First-principles data

compound & case & functional & remark & result \\
\hline
HBr adsorbate on a hydroxylated monoclinic ZrO$_2$(001) surface with a bridging OH coverage of 7.5 per nm² & coverage 0.93 per nm², intact & r2SCAN+rVV10 & at best metastable, as a reacted form is lower in r2SCAN+rVV10 & min. d(H···O), H-bond with the adsorbed molecule's Br-H as the donor 1.75 Å; largest Br-H bond length change, adsorbed minus free molecule 0.054 Å \\
O$_3$ adsorbed on the (10$\bar{1}$0) face of β-Si$_3$N$_4$ carrying 4.5 × 10¹⁴ cm⁻² NH$_2$ and 4.5 × 10¹⁴ cm⁻² NH & coverage 0.76 per nm², intact & r2SCAN+rVV10 & the gap nearly closes, so it's sensitive to the cell and method; at best metastable, as a reacted form is lower in r2SCAN+rVV10 & shortest donor-H-to-acceptor distance in N-H···O hydrogen bonds from the surface 2.05 Å; largest change in O-O bond length on adsorption 0.060 Å \\
pyridine adsorbed on GaN(10-10), with one F on each top Ga and one H on each top N & coverage 1.01 per nm², intact & r2SCAN+rVV10 & - & smallest H-acceptor separation among surface-donated N-H···N hydrogen bonds 1.77 Å \\
Ti(NMe2)4 adsorbed on Si0.5Ge0.5(100), with OH on each dimer's Si and H on its Ge, on alternate sides of the row & coverage 0.82 per nm², intact & r2SCAN+rVV10 & one random arrangement of the alloy & shortest donor-H-to-acceptor distance in O-H···N hydrogen bonds from the surface 1.80 Å; largest Ti-N bond length change, adsorbed minus free molecule 0.051 Å; largest C-N bond length change, adsorbed minus free molecule 0.015 Å \\
acetylacetone (enol) adsorbed on AlN(10-10), with one F on each top Al and one H on each top N & coverage 1.08 per nm², intact & r2SCAN+rVV10 & - & shortest donor-H-to-acceptor distance in N-H···O hydrogen bonds from the surface 1.95 Å; largest C-O bond length change, adsorbed minus free molecule 0.011 Å \\
SiH2(NHtBu)2 adsorbed on fluorinated rutile SnO2(110), with 4.7 terminal F and 4.7 bridging F per nm² & coverage 0.58 per nm², intact & r2SCAN+rVV10 & the gap nearly closes, so it's sensitive to the cell and method; at best metastable, as a reacted form is lower in r2SCAN+rVV10 & min. d(H···F), H-bond with the adsorbed molecule's N-H as the donor 1.85 Å; largest Si-N bond length change, adsorbed minus free molecule 0.034 Å; largest C-N bond length change, adsorbed minus free molecule -0.019 Å; largest Si-H bond length change, adsorbed minus free molecule -0.016 Å \\